First-principles data

Formula & System & Functional & Remark & Infrared intensity (per cell, summed over both in-plane directions) [km/mol] \\
\hline
amorphous SiO2 with 4.1 OH/nm² & band of the C-C stretch of CH bonded to two C and Hf (the higher in wavenumber of 2 such; 2 modes per cell) at the reacting site before the step O-H* + O-Hf(C5H5)(NMe2)2* → (O)2Hf(C5H5)(NMe2)* + HNMe2 (earlier: HfCp(NMe2)3 binds at O-H and loses NMe2 as HNMe2), 1.5 nm² cell & PBEsol & not checked against measurements; one small patch, and a learned potential made the glass; rough, from few k-points & 0.2 \\